With transition-state theory on rev-vdW-DF2//r2SCAN+rVV10, we obtain for the reaction O-H* + Si(OEt)4 + H2O → O-Si(OEt)3* + EtOH + H2O (first ligand exchange) on low-cristobalite SiO2(101) carrying 4.9 single (Q³) SiOH groups per 100 Å² (lateral cell size 1.63 nm²) (remark: r2SCAN+rVV10 missed its lab check on barriers; a higher saddle may lie on the way) a log10 surface reaction rate constant (s⁻¹, from the adsorbed state, 100 °C) of -3.1, a log10 surface reaction rate constant (s⁻¹, from the adsorbed state, 200 °C) of 0.0, a log10 surface reaction rate constant (s⁻¹, from the adsorbed state, 300 °C) of 2.0 and a log10 surface reaction rate constant (s⁻¹, from the adsorbed state, 400 °C) of 3.4.